Simulation summary

At the r²SCAN level, Gd<sub>2</sub>Ge<sub>2</sub>O<sub>7</sub> in P4<sub>1</sub>2<sub>1</sub>2 (temperature: 600 K) shows a lattice contribution to the thermal conductivity parallel to a of 1.8 W/mK, a phonon thermal conductivity along b of 1.8 W/mK and a LTC along the c-axis of 2.1 W/mK. According to HSE06 + spin-orbit coupling, holes in ZnBeSe2 in Pmn21 has a maximum power factor divided by relaxation time at room temperature with a Seebeck coefficient magnitude of at least 100 μV/K of 4.0 ×10¹⁰ W/(m K² s) and a maximum power factor divided by relaxation time at 600 K with a Seebeck coefficient magnitude of at least 100 μV/K of 13 ×10¹⁰ W/(m K² s).